* monoclinic hafnium oxide in P2₁/c, vanadium dopant on a Hf site, charge -1, spin 1, about C1 symmetry, nucleus: Hf with 7 O at 2.07 to 2.26 Å, 3.39 Å from the atom with the most spin, mean of 2 alike: HSE06 hybrid DFT net spin on the atom (in its Voronoi cell) 0.002 electrons, net d spin on the atom (in its PAW sphere) 0.002 electrons
* perovskite SrZrO3 with 1 Ca for Zr and 1 O vacancy in 8 formula units, lowest arrangement found, stress-free, space group P1, pseudocubic axes a ≤ b ≤ c: r2SCAN+rVV10 (remark: not checked against measurements; includes local shifts around the defects) mean polar displacement of Zr along a 0.035 Å, mean polar displacement of Zr along b 0.008 Å, mean polar displacement of Zr along c 0.007 Å
* MoOCl4 adsorbed on bare Ge(100), with buckled dimers (p(2×2)), coverage 0.78 per nm², intact: r2SCAN+rVV10 (remark: at best metastable, as a reacted form is lower in r2SCAN+rVV10) shortest bond from adsorbate Cl to surface Ge 2.39 Å, largest change in Mo-Cl bond length on adsorption 0.215 Å, largest change in Mo-O bond length on adsorption -0.017 Å
* CH3F adsorbed on Al/Cu-terminated θ-CuAl2(101): rev-vdW-DF2 C-H bond length within the adsorbate 1.10 Å, C-F bond length within the adsorbate 1.42 Å
* SiH3N(CH3)2 adsorbed on Si-terminated PtSi(011) (axes b < a < c) precovered with 3.8 PF3 per nm², 1.58 nm² surface supercell: r2SCAN+rVV10//rev-vdW-DF2 (remark: the same calculation in rev-vdW-DF2 missed its lab check on clean surfaces; the layer rearranges into a lower form than its reference) adsorption energy (negative if bound) -1.65 eV, change in adsorption energy from the clean surface (positive if weaker) -0.02 eV
* N on Si's site near the interface of nitrided SiO2 on Si(001), 2.6 Å into the Si from interface 1: TASK (remark: one site in one model; includes a wider rearrangement of the stack; the same calculation in HSE06 missed its lab check) transition level above valence band of Si (0/-1) 0.02 eV
* gaseous CH, name: methylidyne: binary-encounter-Bethe (BEB) theory on G0W0 levels//ωB97X-D3(BJ) (remark: not checked against measurements) electron-impact ionization rate coefficient (Maxwellian electrons, kT = 2 eV) 6.2e-17 m³/s, electron-impact ionization rate coefficient (Maxwellian electrons, kT = 3 eV) 5.5e-16 m³/s, electron-impact ionization rate coefficient (Maxwellian electrons, kT = 5 eV) 3.7e-15 m³/s, electron-impact ionization rate coefficient (Maxwellian electrons, kT = 10 eV) 1.9e-14 m³/s
* H interstitial near the Si(001) interface with HfO₂, lower Si(001)/HfO₂ interface 2, 7.9 Å into the Si, charge +1 bonded to 2 Si, charge -1 bonded to 1 Si: HSE06 hybrid DFT (remark: one site in one model; this method missed its lab check) isotropic Si-29 hyperfine coupling of the atom with the most spin (charge state 0) -141.0 MHz
* wurtzite CdSe in P63mc, Er on Cd's site: DD-RSH-CAM (remark: a further charge may be stable; this method missed its lab check) highest stable charge 1 e, lowest stable charge 0.00 e
* 4H-SiC in P63mc, B on C's site next to Cl on C's site, 4H polytype, charge -1, spin 1/2, on the hexagonal site of C and the quasi-cubic site of C, about C1 symmetry, nucleus: Si with 4 C at 1.89 to 1.90 Å and 1 Si at 2.65 Å, 2.65 Å from the atom with the most spin: r2SCAN on HSE06 geometries (remark: the isotropic part lacks core polarization) isotropic ²⁹Si hyperfine coupling a -21.0 MHz, axial ²⁹Si hyperfine coupling b (A∥ = a + 2b) -0.95 MHz
* Cl-substituted m-WO₃(001), initially bare, with 1.8 O per nm² removed and 2 Cl added for each, surface unit cell of 1.08 nm²: r2SCAN+rVV10 highest occupied level of the slab's upper half (relative to vacuum) -8.20 eV, lowest unoccupied level of the slab's upper half (relative to vacuum) -6.65 eV
* ZrB2 in P6/mmm, In migration by the vacancy mechanism, on Zr's site, paired with a vacancy of Zr: PBEsol on r2SCAN geometries (remark: the same calculation in r2SCAN missed its lab check; may not be converged with the cell's size) activation energy of diffusion at a fixed vacancy concentration 5.21 eV
* α-Al2O3 in R-3c, N on O's site next to N on O's site, charge +1, C1 symmetry, local vibrational mode: the only one, mainly a stretch of N-N: r2SCAN meta-GGA share of the mode's kinetic energy (on the other of the defect's two N) 0.49, share of the mode's kinetic energy (on one of the defect's two N) 0.44, share of the mode's kinetic energy (on an Al 1.84 Å from the defect's N) 0.02, angle of the motion from the c axis (for the other of the defect's two N) 32 degrees
* polar Pca2₁ Hf₀.₅Zr₀.₅O₂ containing Sc on 12.5% of cation sites together with compensating O-site vacancies on 3.12% of O sites, epitaxial constraint: polar phase (001), biaxial strain +2%, orientation of lowest energy for this phase, 1 SQS, Hf₁₄Zr₁₄Sc₄O₆₂: HSE06 on r2SCAN+rVV10 geometries (remark: not checked against measurements) energy relative to the polar Pca21 film -12.9 meV per formula unit
* hexagonal lanthanum oxide in P-3m1, Sc dopant on a La site, charge +1, spin 1/2, about Cs symmetry, nucleus: La with 7 O at 2.30 to 2.74 Å, 2.74 Å from the atom with the most spin: HSE06 hybrid DFT (remark: the isotropic part lacks core polarization) principal ¹³⁹La hyperfine value (smallest in size) 25.7 MHz, principal ¹³⁹La hyperfine value (middle in size) -33.3 MHz, principal ¹³⁹La hyperfine value (largest in size) -33.6 MHz
* the reaction Ru(C6H6)(tmm)* → Ru(C6H6)* + tmm* on Ru(0001) precovered with 3.1 tmm per nm², 1.59 nm² cell, tmm: trimethylenemethane: harmonic transition-state theory on RPBE//rev-vdW-DF2 (remark: only an estimate, as no saddle converged; may be too fast, as any rise to the separated fragments isn't counted) log10 of the reaction probability per collision from the gas (300 °C, if the layer doesn't block it) -70.9